{"compound": "ZnBeTe2", "space_group": "Pmc21", "system": "interstitial H", "method": "the study of a defect (r2SCAN, against HSE06's band edges)", "E_f(defect) at E_F = (E_V + E_C)/2 for the most favorable chemical potentials [eV]": 1.45}
{"compound": "TaNi5", "space_group": "Cmmm", "method": "r2SCAN meta-GGA", "RMS Fermi velocity v_F,rms [10⁵ m/s]": 2.78, "a-axis plasma frequency [eV]": 3.66, "plasma frequency ω_p along b [eV]": 2.90, "Drude plasma frequency for E ∥ c [eV]": 3.88}
{"compound": "Be4TeO7", "space_group": "F-43m", "method": "r2SCAN meta-GGA", "total magnetic moment per atom [μB per atom]": 0.00}
{"compound": "Ti3Ge2N2", "space_group": "P63/mmc", "system": "neutral Ge monovacancy, Ge-rich limit", "method": "r2SCAN meta-GGA", "formation energy E_f [eV]": 0.66}